With GGA-PBEsol, we obtain for hexagonal NdAuCd (space group #194) a ΔHf of -0.6 eV/atom.
With PBE+U, we obtain for EuOs4Pb12 (space group Im-3) a ΔHf of 0.5 eV/atom.
Calculations on monoclinic AuSbV2O7 (space group #5) (biaxially strained by +3% in the (001) plane) with LDA+U (remark: doubtful) yield a mh* (harmonic average over directions) of 1.781 m_e.
With GGA-PBE, we obtain for orthorhombic ZrVSiGe (space group #25) (under 10 GPa pressure) a near-Fermi-level density of states (DOS, window half-width ≈ 0.2 eV) of 0.519 states/eV per atom.
With PET-OMat-S (machine-learned potential), we obtain for W2TeO9 (space group Cm) a cell volume per atom of 15 A^3/atom.
Calculations on monoclinic ScInSi2O7 (space group #5) with GGA-PBEsol yield a ΔHf of -2.8 eV/atom.
Calculations on tetragonal Mn2PtNi5 (space group #123) (-2% axial strain in the [100] direction) with GGA-PBEsol yield a cell volume per atom of 11 A^3/atom.
Calculations on AsS (space group Fm-3m) with MS2 yield a near-Fermi-level density of states (DOS, window half-width ≈ 0.2 eV) of 0.646 states/eV per atom.